We ran r2SCAN+rVV10 on a v_Sc^× center (site 1 of 2) in Sc2Se3 in No. 15 (supercell of 30 atoms, under selenium-rich conditions) (remark: doubtful: it includes the strain energy of another functional's geometry) and found that its ΔEf is 2.78 eV.
We ran r2SCAN on a Cu_i^× center in CuRh2Sr3 in No. 167 (24-atom supercell) and found that its largest host-atom relaxation distance is 0.360 Å.
We ran r2SCAN on Zn substituting for Al (site 2 of 2) in Ga4Al2BP7 in R3m (1 in 6) and found that its calculated maximum gap around the Fermi energy is 0.645 eV and its calculated highest occupied to lowest unoccupied eigenvalue gap is 0.000 eV.
When an Ag_Pd center in CuPd3SrB in No. 191 (1 out of 18) is calculated with SevenNet-0 (machine-learned potential), the energy of substitution is 1.06 eV.
When Cu3Sr2BaAs3 in No. 155 is calculated with r2SCAN, the bulk modulus B is 61 GPa.
When a neutral B interstitial in Ca2PdZn7 in P-4m2 (30-atom cell) is calculated with r2SCAN+SOC, the density of states N(E) averaged over approximately EF ± 0.4 eV is 0.397 states/eV per atom.
We ran PBEsol on Ti substituting for Y in Y2ScTe2 in P4/mbm (1 in 12) and found that its density of states N(E) averaged over approximately EF ± 0.4 eV is 0.935 states/eV per atom.
We ran r2SCAN+rVV10 on CsAgBr2 in P4/nmm and found that its formation energy is -1.40 eV/atom.
We ran HSE06 on CoNi4 in I4/m and found that its density of states N(E) averaged over approximately EF ± 0.4 eV is 0.347 states/eV per atom, its spin polarization around the Fermi energy is -43.44 % and its maximum local spin moment is 2.204 μ_B.
When Pt2CuCa7O12 in No. 5 is calculated with Hartree-Fock (remark: doubtful), the calculated maximum gap around the Fermi energy is 13.64 eV.
We ran HSEsol on a (100) slab of IrLaCa2 in No. 62 (d_slab = 3.8 Å) and found that its density of states N(E) averaged over approximately EF ± 0.2 eV is 0.524 states/eV per atom.
We ran r2SCAN on a (001) slab of Rh5Cr2 in No. 15 (d_slab = 16.9 Å) (remark: doubtful) and found that its magnetic moment is 0.47 μB/atom.